Simulation summary

| crystal | system | method | remark | Hf 4f7/2 core-level binding energy (CLBE, from the surface's pre-adsorption vacuum level, aligned to one measured peak) [eV] |
|---|---|---|---|---|
| amorphous HfO2 with 6.7 F per nm² | surface Hf atom (bonded to 3 O and 3 F, and to O of the adsorbate; 2.7 Å below the adsorbate-free surface's top heavy atom) beside intact adsorbed iPrOH, coverage 0.84 per nm² | PBEsol ΔSCF on r2SCAN+rVV10 geometries | its lab check passed, but had no case like this; one small patch, and a learned potential made the glass; the surface is metastable, as it has a lower form; its calibration, in a metal, may not carry over; a bond of the surface opens; less sure for a transition metal in a compound | 22.15 |